Relaxed structures from a DFT study of W on Si's site at the Si core of the Frank partial of vacancy type in SiC (P63mc)

They can include metastable forms and reference structures, such as a clean host or a free molecule. Learned potentials proposed many of the starting structures, and made any amorphous part.

The defect in the dipole's cell (C360Si359W, charge -2, net moment 2 μB), relaxed in r2SCAN:
720
Lattice="15.9459 -19.0004 0.0069 16.0182 19.0004 0.1043 0 0 12.3107" pbc="T T T"
C 14.195 -6.487 0.045
C 21.252 -8.995 0.05
Si 24.798 -8.032 0.068
C 19.479 -6.547 0.061
Si 15.981 -5.928 0.058
Si 21.235 -5.861 0.065
C 16.027 -4.059 0.085
C 21.247 -4.002 0.076
C 10.707 -3.708 0.06
Si 17.794 -3.434 0.085
Si 12.547 -3.336 0.089
C 17.865 -1.564 0.105
Si 16.129 -0.932 0.124
Si 21.338 -0.898 0.088
C 16.108 0.931 0.139
C 21.242 0.92 0.114
Si 19.527 1.546 0.116
C 8.985 2.865 0.114
C 14.286 3.412 0.139
C 19.482 3.421 0.105
Si 10.73 3.748 0.142
Si 21.25 3.971 0.091
Si 16.029 4.056 0.121
C 10.687 5.607 0.108
Si 7.118 5.749 0.064
C 16.007 5.932 0.103
Si 12.457 6.378 0.107
Si 17.773 6.567 0.094
C 7.128 7.656 0.064
C 12.467 8.257 0.091
C 17.767 8.462 0.083
Si 10.66 8.688 0.085
Si 15.992 9.078 0.085
C 10.663 10.568 0.07
C 12.686 -1.51 0.163
Si 10.977 -0.869 0.219
Si 14.38 1.551 0.173
C 11.036 0.919 0.275
Si 9.218 1.024 0.388
Si 6.353 0.229 1.225
C 7.997 -3.32 1.408
Si 4.457 -2.308 1.428
C 4.494 -0.358 1.356
C 25.32 0.403 1.428
C 16.788 -16.753 1.49
C 18.621 -14.2 1.527
C 13.238 -14.039 1.52
Si 15.031 -13.49 1.526
C 15.045 -11.57 1.548
C 9.731 -11.106 1.529
Si 13.285 -10.826 1.544
C 7.945 -8.392 1.508
Si 11.513 -8.15 1.543
C 6.165 -5.678 1.482
Si 7.97 -5.229 1.466
C 2.63 -2.904 1.46
Si 24.199 -1.083 1.547
Si 0.79 0.323 1.454
C 6.349 2.286 1.481
Si 2.664 2.877 1.481
Si 20.407 -13.517 1.55
C 20.403 -11.587 1.575
Si 18.608 -10.995 1.563
C 18.599 -9.095 1.579
C 13.266 -8.93 1.557
C 23.925 -8.744 1.604
Si 16.83 -8.455 1.575
Si 22.118 -8.3 1.594
C 16.843 -6.567 1.595
C 22.117 -6.435 1.603
C 11.518 -6.266 1.556
Si 18.61 -5.933 1.602
Si 13.338 -5.832 1.586
Si 23.864 -5.699 1.607
C 18.644 -4.063 1.62
C 13.395 -3.982 1.624
C 23.841 -3.882 1.609
Si 15.181 -3.416 1.629
Si 20.397 -3.398 1.618
Si 9.816 -3.012 1.602
Si 25.488 -2.954 1.604
C 29.112 -2.932 1.602
C 20.482 -1.545 1.631
Si 18.726 -0.93 1.644
C 30.902 -0.306 1.585
Si 27.199 0.524 1.574
C 27.376 2.513 1.604
Si 29.187 3.022 1.606
Si 8.036 3.309 1.628
C 22.073 3.355 1.63
Si 23.861 3.765 1.608
Si 18.639 4.051 1.645
C 8.029 5.22 1.615
C 23.933 5.631 1.617
C 13.369 5.844 1.649
C 18.638 5.931 1.634
Si 25.753 5.984 1.626
Si 9.777 6.101 1.64
Si 15.126 6.537 1.641
Si 20.42 6.495 1.626
C 9.797 7.985 1.625
Si 7.982 8.379 1.605
C 15.122 8.424 1.627
C 20.417 8.385 1.618
Si 23.994 8.711 1.621
Si 13.329 8.946 1.627
Si 18.657 9.071 1.619
C 13.318 10.845 1.613
C 18.642 10.973 1.608
Si 11.509 11.309 1.609
Si 22.203 11.408 1.606
Si 16.859 11.632 1.609
C 11.494 13.224 1.603
C 16.842 13.554 1.597
Si 13.216 14.096 1.601
Si 18.639 14.171 1.587
Si 14.972 16.757 1.585
C 15.271 -1.552 1.664
Si 13.546 -0.914 1.698
C 13.557 0.928 1.725
C 18.665 0.931 1.654
Si 22.164 1.483 1.667
Si 16.943 1.562 1.672
C 11.674 3.323 1.691
C 16.885 3.441 1.66
Si 13.406 3.992 1.676
C 9.947 -1.179 1.788
Si 11.822 1.508 1.787
C 8.76 -0.07 2.037
C 7.281 -0.563 2.608
Si 7.18 -2.514 2.902
Si 3.565 0.304 2.931
C 14.046 -16.693 3.039
Si 15.872 -16.1 3.035
Si 8.846 -7.856 3.046
C 8.832 -5.953 3.023
Si 5.313 -4.952 3.014
C 5.346 -3.006 2.976
C 1.724 -0.326 2.978
C 3.589 2.237 3.01
Si 5.404 2.908 3.03
C 15.917 -14.173 3.06
Si 17.713 -13.556 3.07
Si 12.378 -13.308 3.063
C 17.719 -11.636 3.096
C 12.385 -11.387 3.079
Si 15.943 -10.97 3.091
Si 21.265 -10.882 3.121
Si 10.635 -10.579 3.07
C 15.936 -9.073 3.108
C 21.253 -8.995 3.128
C 10.6 -8.681 3.076
Si 14.177 -8.366 3.101
Si 19.474 -8.43 3.123
Si 24.798 -8.032 3.145
C 14.195 -6.488 3.122
C 19.482 -6.544 3.139
C 24.798 -6.163 3.146
Si 15.981 -5.928 3.136
Si 21.238 -5.856 3.143
Si 10.66 -5.574 3.094
Si 26.516 -5.248 3.148
C 10.707 -3.708 3.138
C 26.485 -3.318 3.147
Si 28.157 -2.32 3.141
C 28.061 -0.272 3.137
Si 29.958 0.354 3.129
W 24.405 1.099 3.141
C 5.385 4.872 3.081
Si 7.118 5.749 3.142
C 7.128 7.656 3.142
C 10.662 10.568 3.148
C 21.304 10.841 3.146
Si 14.174 11.557 3.149
Si 19.54 11.581 3.144
C 14.148 13.496 3.14
C 19.529 13.504 3.128
Si 15.929 14.189 3.134
C 15.907 16.116 3.122
Si 17.728 16.75 3.103
C 16.028 -4.058 3.163
C 21.256 -3.991 3.155
Si 17.794 -3.433 3.163
Si 12.547 -3.336 3.167
Si 22.999 -3.297 3.15
C 17.865 -1.563 3.183
C 12.686 -1.51 3.241
C 23.167 -1.387 3.154
Si 16.129 -0.932 3.202
Si 21.339 -0.896 3.172
C 16.107 0.932 3.219
C 21.206 0.917 3.192
Si 19.503 1.55 3.195
C 8.985 2.865 3.192
C 24.69 3.102 3.158
Si 26.538 3.277 3.154
C 14.286 3.412 3.217
C 19.477 3.423 3.186
Si 10.73 3.748 3.22
Si 21.246 3.97 3.176
Si 16.029 4.056 3.2
C 26.604 5.232 3.162
C 10.687 5.607 3.185
C 21.274 5.842 3.168
C 16.007 5.932 3.182
Si 23.078 6.308 3.161
Si 12.457 6.378 3.185
Si 17.773 6.567 3.173
C 23.077 8.193 3.158
C 12.467 8.257 3.169
C 17.767 8.462 3.161
Si 10.66 8.688 3.162
Si 21.323 8.944 3.156
Si 15.992 9.078 3.163
C 15.974 10.982 3.15
Si 10.977 -0.869 3.296
Si 14.38 1.551 3.252
C 11.036 0.92 3.353
Si 9.218 1.024 3.465
Si 6.353 0.229 4.303
C 4.494 -0.358 4.433
Si 7.97 -5.229 4.543
C 7.997 -3.32 4.485
C 2.63 -2.904 4.537
Si 4.457 -2.308 4.505
Si 0.79 0.323 4.529
C 16.788 -16.753 4.567
C 18.621 -14.2 4.604
C 13.238 -14.039 4.599
Si 15.031 -13.49 4.604
Si 20.407 -13.517 4.627
C 15.045 -11.569 4.625
C 9.731 -11.106 4.606
Si 18.608 -10.995 4.64
Si 13.285 -10.825 4.62
C 13.266 -8.93 4.634
C 7.945 -8.392 4.585
Si 11.513 -8.15 4.619
C 11.518 -6.266 4.633
C 6.165 -5.678 4.559
C 6.349 2.286 4.559
Si 2.664 2.877 4.558
C 20.403 -11.587 4.652
C 18.599 -9.095 4.656
C 23.925 -8.744 4.681
Si 16.83 -8.455 4.652
Si 22.118 -8.3 4.671
C 16.843 -6.567 4.672
C 22.117 -6.435 4.681
Si 18.61 -5.933 4.679
Si 13.338 -5.832 4.663
Si 23.864 -5.699 4.684
C 18.644 -4.063 4.698
C 13.395 -3.982 4.701
C 23.841 -3.883 4.69
Si 15.181 -3.416 4.706
Si 20.397 -3.398 4.698
Si 9.816 -3.012 4.68
Si 25.488 -2.954 4.692
C 29.112 -2.932 4.679
C 15.271 -1.552 4.742
C 20.482 -1.545 4.712
Si 18.726 -0.93 4.722
C 30.902 -0.307 4.661
Si 27.2 0.522 4.705
C 18.664 0.93 4.739
Si 22.173 1.481 4.719
C 27.377 2.512 4.696
Si 29.187 3.022 4.69
Si 8.036 3.309 4.705
C 16.885 3.441 4.74
C 22.075 3.354 4.72
Si 23.862 3.769 4.711
Si 18.639 4.051 4.728
C 8.029 5.22 4.692
C 23.933 5.633 4.703
C 13.369 5.844 4.727
C 18.638 5.931 4.714
Si 25.753 5.985 4.702
Si 9.777 6.101 4.717
Si 15.126 6.537 4.719
Si 20.42 6.495 4.708
C 9.797 7.985 4.703
Si 7.982 8.379 4.683
C 15.122 8.424 4.704
C 20.417 8.385 4.697
Si 23.994 8.711 4.697
Si 13.329 8.946 4.705
Si 18.657 9.071 4.697
C 13.318 10.845 4.69
C 18.642 10.973 4.686
Si 11.509 11.31 4.686
Si 22.203 11.408 4.683
Si 16.859 11.632 4.686
C 11.494 13.224 4.679
C 16.842 13.554 4.674
Si 13.216 14.096 4.678
Si 18.639 14.171 4.664
Si 14.972 16.757 4.662
Si 24.2 -1.083 4.754
Si 13.546 -0.914 4.776
C 25.324 0.4 4.85
C 13.557 0.928 4.804
Si 16.943 1.562 4.755
C 11.674 3.323 4.769
Si 13.407 3.992 4.754
C 9.946 -1.179 4.866
Si 11.822 1.508 4.865
C 8.76 -0.07 5.115
C 7.281 -0.563 5.686
Si 7.18 -2.514 5.98
Si 3.566 0.304 6.008
C 14.053 -16.692 6.118
Si 15.875 -16.099 6.113
C 15.919 -14.172 6.138
Si 17.714 -13.556 6.147
Si 12.383 -13.301 6.141
Si 10.636 -10.576 6.147
Si 8.847 -7.855 6.123
C 8.832 -5.953 6.1
Si 5.313 -4.952 6.091
C 5.346 -3.005 6.053
C 1.725 -0.326 6.054
C 3.589 2.237 6.087
Si 5.404 2.908 6.107
C 17.72 -11.636 6.173
C 12.388 -11.382 6.157
Si 15.943 -10.969 6.168
Si 21.265 -10.882 6.199
C 15.936 -9.073 6.185
C 21.252 -8.995 6.205
C 10.601 -8.679 6.153
Si 14.177 -8.366 6.178
Si 19.473 -8.432 6.2
Si 24.798 -8.032 6.222
C 14.194 -6.487 6.199
C 19.479 -6.547 6.216
C 24.799 -6.164 6.222
Si 15.981 -5.928 6.213
Si 21.235 -5.861 6.222
Si 10.66 -5.574 6.171
Si 26.519 -5.248 6.226
C 16.027 -4.059 6.24
C 21.247 -4.002 6.234
C 10.707 -3.708 6.215
Si 17.794 -3.434 6.24
Si 12.547 -3.336 6.244
Si 22.984 -3.309 6.235
C 26.493 -3.323 6.227
Si 28.166 -2.319 6.222
C 28.105 -0.273 6.227
Si 29.972 0.352 6.213
C 24.712 3.097 6.243
Si 26.543 3.315 6.234
C 5.385 4.872 6.159
C 26.608 5.248 6.24
Si 7.118 5.749 6.219
C 21.276 5.843 6.248
Si 23.077 6.316 6.24
C 7.128 7.656 6.219
C 23.077 8.199 6.236
C 12.467 8.257 6.246
C 17.767 8.462 6.239
Si 10.66 8.688 6.24
Si 21.323 8.946 6.234
Si 15.992 9.078 6.24
C 10.663 10.568 6.225
C 21.304 10.842 6.224
C 15.974 10.982 6.228
Si 14.174 11.557 6.227
Si 19.539 11.582 6.222
C 14.148 13.496 6.217
C 19.529 13.504 6.206
Si 15.929 14.189 6.211
C 15.907 16.116 6.199
Si 17.729 16.75 6.18
C 17.865 -1.564 6.261
C 12.686 -1.51 6.318
C 23.128 -1.426 6.254
Si 16.129 -0.933 6.28
Si 21.338 -0.898 6.254
C 16.108 0.931 6.299
C 21.242 0.919 6.267
Si 24.451 1.254 6.315
Si 19.528 1.545 6.273
Si 14.38 1.551 6.331
C 8.985 2.865 6.269
C 14.286 3.412 6.296
C 19.482 3.42 6.266
Si 10.73 3.748 6.297
Si 21.251 3.968 6.26
Si 16.029 4.056 6.279
C 10.687 5.607 6.263
C 16.007 5.932 6.26
Si 12.457 6.378 6.262
Si 17.773 6.567 6.252
Si 10.977 -0.869 6.374
C 11.036 0.919 6.431
Si 9.218 1.024 6.543
Si 6.353 0.229 7.38
C 4.494 -0.358 7.511
C 16.791 -16.753 7.645
C 6.165 -5.677 7.637
Si 7.97 -5.228 7.621
C 7.997 -3.32 7.563
C 2.63 -2.903 7.615
Si 4.457 -2.308 7.582
Si 0.795 0.323 7.609
C 6.349 2.286 7.636
Si 2.665 2.877 7.636
C 18.621 -14.199 7.682
C 13.242 -14.034 7.676
Si 15.034 -13.488 7.681
Si 20.407 -13.517 7.705
C 15.046 -11.568 7.703
C 20.403 -11.587 7.73
C 9.734 -11.097 7.684
Si 18.609 -10.995 7.718
Si 13.288 -10.822 7.698
C 18.598 -9.096 7.734
C 13.267 -8.928 7.711
Si 16.829 -8.455 7.73
C 7.945 -8.389 7.663
Si 22.118 -8.301 7.749
Si 11.513 -8.149 7.697
C 16.842 -6.567 7.75
C 11.518 -6.265 7.711
Si 13.338 -5.832 7.74
C 30.915 -0.306 7.741
Si 18.639 14.172 7.742
Si 14.976 16.757 7.74
C 23.925 -8.745 7.759
C 22.117 -6.437 7.759
Si 18.609 -5.934 7.757
Si 23.866 -5.702 7.763
C 18.642 -4.064 7.776
C 13.395 -3.982 7.779
C 23.843 -3.889 7.767
Si 15.18 -3.416 7.784
Si 20.394 -3.399 7.776
Si 9.816 -3.012 7.758
Si 25.485 -2.947 7.765
C 29.117 -2.934 7.758
C 15.27 -1.553 7.819
C 20.477 -1.545 7.791
Si 24.219 -1.057 7.781
Si 18.727 -0.931 7.801
C 25.319 0.462 7.8
Si 27.203 0.528 7.769
C 18.676 0.929 7.814
Si 22.226 1.474 7.796
Si 16.951 1.562 7.831
C 27.382 2.525 7.768
Si 29.192 3.025 7.765
Si 8.035 3.309 7.783
C 11.673 3.323 7.847
C 22.103 3.347 7.791
C 16.888 3.44 7.818
Si 23.888 3.792 7.781
Si 13.406 3.992 7.832
Si 18.642 4.049 7.805
C 8.029 5.22 7.77
C 23.937 5.649 7.778
C 13.368 5.843 7.804
C 18.639 5.93 7.792
Si 25.757 5.998 7.781
Si 9.777 6.101 7.795
Si 15.125 6.537 7.797
Si 20.42 6.496 7.785
C 9.798 7.984 7.781
Si 7.983 8.379 7.76
C 15.121 8.424 7.782
C 20.417 8.386 7.775
Si 23.994 8.715 7.775
Si 13.329 8.946 7.782
Si 18.657 9.072 7.775
C 13.318 10.845 7.768
C 18.642 10.974 7.763
Si 11.509 11.309 7.764
Si 22.203 11.409 7.761
Si 16.859 11.632 7.764
C 11.495 13.222 7.758
C 16.843 13.554 7.751
Si 13.218 14.095 7.756
C 9.946 -1.179 7.943
Si 13.546 -0.914 7.854
C 13.557 0.928 7.882
Si 11.822 1.508 7.943
C 8.76 -0.07 8.193
C 7.281 -0.563 8.763
C 5.346 -3.005 9.131
Si 7.18 -2.513 9.057
C 1.729 -0.325 9.133
Si 3.567 0.304 9.086
C 14.054 -16.691 9.194
Si 15.877 -16.099 9.191
C 15.92 -14.171 9.216
Si 17.714 -13.556 9.225
Si 12.386 -13.296 9.218
C 12.39 -11.379 9.234
Si 15.944 -10.969 9.247
Si 10.638 -10.573 9.226
C 10.601 -8.677 9.231
Si 8.847 -7.854 9.202
C 8.832 -5.952 9.178
Si 10.66 -5.574 9.249
Si 5.313 -4.951 9.169
C 3.59 2.237 9.165
Si 5.404 2.908 9.185
C 5.385 4.872 9.236
C 17.72 -11.636 9.251
Si 21.265 -10.882 9.277
C 15.936 -9.073 9.263
C 21.252 -8.996 9.283
Si 14.177 -8.365 9.257
Si 19.473 -8.432 9.278
Si 24.799 -8.033 9.3
C 14.194 -6.487 9.278
C 19.479 -6.547 9.294
C 24.801 -6.166 9.301
Si 15.98 -5.928 9.291
Si 21.235 -5.86 9.299
Si 26.519 -5.247 9.303
C 16.026 -4.059 9.318
C 21.249 -4.001 9.311
C 10.707 -3.708 9.293
Si 17.792 -3.434 9.318
Si 12.547 -3.336 9.322
Si 22.989 -3.306 9.306
C 26.491 -3.322 9.303
Si 28.166 -2.32 9.296
C 17.862 -1.564 9.338
C 23.146 -1.425 9.308
Si 21.348 -0.898 9.327
C 28.104 -0.272 9.292
Si 29.974 0.352 9.285
C 21.258 0.918 9.346
Si 24.467 1.269 9.287
Si 19.539 1.541 9.35
C 8.985 2.865 9.347
C 24.722 3.114 9.31
Si 26.548 3.322 9.308
C 19.489 3.418 9.341
Si 21.261 3.961 9.33
C 26.613 5.257 9.318
C 10.687 5.607 9.341
Si 7.118 5.749 9.297
C 21.278 5.838 9.323
C 16.007 5.931 9.337
Si 23.077 6.32 9.316
Si 12.457 6.378 9.34
Si 17.772 6.567 9.328
C 7.128 7.656 9.297
C 23.076 8.202 9.314
C 12.467 8.256 9.324
C 17.767 8.462 9.316
Si 10.66 8.687 9.318
Si 21.323 8.948 9.312
Si 15.992 9.078 9.318
C 10.663 10.567 9.303
C 21.304 10.844 9.302
C 15.974 10.982 9.305
Si 14.175 11.556 9.305
Si 19.539 11.582 9.3
C 14.149 13.495 9.296
C 19.529 13.505 9.284
Si 15.93 14.188 9.289
C 15.91 16.115 9.277
Si 17.73 16.75 9.258
C 12.686 -1.51 9.396
Si 16.128 -0.933 9.357
C 16.111 0.931 9.374
Si 14.382 1.551 9.407
C 14.286 3.412 9.373
Si 10.73 3.748 9.375
Si 16.029 4.056 9.355
Si 10.977 -0.869 9.452
C 11.036 0.919 9.508
Si 9.218 1.024 9.621
Si 6.353 0.229 10.458
C 7.997 -3.32 10.641
C 4.494 -0.358 10.589
C 16.791 -16.753 10.723
C 7.945 -8.39 10.741
C 6.165 -5.677 10.715
Si 7.97 -5.228 10.699
C 2.631 -2.903 10.693
Si 4.457 -2.308 10.661
Si 0.795 0.323 10.685
C 6.349 2.286 10.714
Si 2.665 2.877 10.713
C 18.621 -14.199 10.76
C 13.241 -14.034 10.754
Si 15.034 -13.488 10.759
Si 20.407 -13.517 10.783
C 15.046 -11.568 10.781
C 20.403 -11.587 10.807
C 9.734 -11.098 10.762
Si 18.609 -10.995 10.796
Si 13.287 -10.822 10.777
C 18.598 -9.096 10.811
C 13.267 -8.928 10.79
C 23.925 -8.745 10.837
Si 16.829 -8.455 10.808
Si 22.118 -8.301 10.827
Si 11.513 -8.149 10.776
C 16.842 -6.567 10.827
C 22.117 -6.437 10.836
C 11.518 -6.265 10.789
Si 18.609 -5.934 10.834
Si 13.338 -5.832 10.819
Si 23.866 -5.702 10.839
C 23.843 -3.889 10.843
Si 9.816 -3.012 10.835
Si 25.486 -2.949 10.843
C 29.117 -2.934 10.834
Si 24.219 -1.06 10.83
C 30.915 -0.306 10.816
C 25.315 0.461 10.784
Si 27.203 0.528 10.82
C 27.382 2.524 10.842
Si 29.191 3.025 10.842
Si 23.888 3.792 10.846
C 8.029 5.22 10.848
Si 7.983 8.379 10.838
C 13.318 10.845 10.846
C 18.642 10.974 10.841
Si 11.509 11.309 10.841
Si 22.203 11.409 10.839
Si 16.859 11.632 10.842
C 11.495 13.222 10.835
C 16.843 13.554 10.83
Si 13.218 14.095 10.833
Si 18.639 14.172 10.82
Si 14.976 16.757 10.817
C 18.642 -4.064 10.853
C 13.395 -3.982 10.857
Si 15.18 -3.416 10.862
Si 20.394 -3.399 10.85
C 15.27 -1.553 10.897
C 20.477 -1.545 10.862
Si 13.546 -0.914 10.931
Si 18.726 -0.931 10.875
C 18.676 0.929 10.89
Si 22.218 1.477 10.899
Si 16.951 1.562 10.906
Si 8.035 3.309 10.861
C 11.673 3.323 10.924
C 22.102 3.348 10.87
C 16.887 3.44 10.893
Si 13.406 3.992 10.909
Si 18.642 4.049 10.877
C 23.936 5.648 10.851
C 13.368 5.843 10.882
C 18.639 5.93 10.867
Si 25.757 5.997 10.857
Si 9.777 6.101 10.873
Si 15.125 6.537 10.874
Si 20.42 6.496 10.858
C 9.798 7.984 10.858
C 15.122 8.424 10.86
C 20.417 8.386 10.851
Si 23.994 8.715 10.853
Si 13.329 8.946 10.86
Si 18.657 9.072 10.852
C 9.946 -1.18 11.021
C 13.557 0.928 10.958
Si 11.822 1.508 11.02
C 8.76 -0.071 11.27
C 7.281 -0.563 11.841
Si 7.18 -2.514 12.135
Si 5.313 -4.952 12.247
C 5.346 -3.005 12.209
C 1.725 -0.325 12.212
Si 3.566 0.304 12.164
C 3.589 2.237 12.243
C 14.052 -16.692 12.271
Si 15.875 -16.1 12.268
C 15.919 -14.172 12.294
Si 17.714 -13.556 12.303
Si 12.382 -13.301 12.296
C 17.72 -11.636 12.329
C 12.388 -11.383 12.312
Si 15.943 -10.969 12.325
Si 10.636 -10.576 12.305
C 15.936 -9.073 12.341
C 10.601 -8.679 12.31
Si 14.177 -8.366 12.335
Si 8.847 -7.855 12.28
C 8.832 -5.953 12.256
Si 10.66 -5.574 12.328
Si 24.456 1.254 12.265
Si 5.404 2.908 12.263
C 5.385 4.872 12.314
Si 17.729 16.75 12.337
Si 21.265 -10.882 12.354
Si 19.473 -8.432 12.356
C 24.799 -6.164 12.38
Si 26.519 -5.248 12.38
Si 22.984 -3.309 12.377
C 26.493 -3.323 12.379
Si 28.166 -2.319 12.371
C 23.128 -1.426 12.363
C 28.104 -0.273 12.357
Si 29.972 0.352 12.356
C 24.709 3.095 12.378
Si 26.543 3.315 12.383
C 26.608 5.247 12.395
C 21.275 5.844 12.397
Si 23.077 6.315 12.392
C 23.077 8.199 12.392
Si 21.323 8.946 12.389
C 21.304 10.842 12.379
C 15.974 10.982 12.383
Si 14.174 11.557 12.383
Si 19.539 11.582 12.377
C 14.148 13.496 12.374
C 19.529 13.504 12.361
Si 15.929 14.189 12.367
C 15.907 16.116 12.356
